First-principles data

- FePd6Cu [P4/mmm, #123]: DFT-LDA orbital moment of the most magnetic element 0.079 μB, Poisson's ratio (Hill average) 0.346, longitudinal speed of sound in a polycrystal 5.231 km/s, transverse speed of sound in a polycrystal 2.536 km/s, elastic Debye temperature 356.5 K